Calculations on a lone B ad-atom on Cu(100) with r²SCAN+rVV10 yield a distance to the nearest Cu atom (at its lowest site) of 1.94 Å, a height above the clean surface's outermost atom (at its lowest site) of 0.52 Å, a Bader charge (at its lowest site) of -0.22 e and a magnitude of its Hirshfeld spin moment (at its lowest site) of 0.00 μB.